We ran RPBE on magnesium diffusing along a symmetric Σ3 (112)[11̄0] tilt boundary in FCC aluminum (remark: the same calculation in r2SCAN missed its lab check) and found that its segregation energy relative to the most stable site in bulk Al (negative = favourable) is -0.20 eV.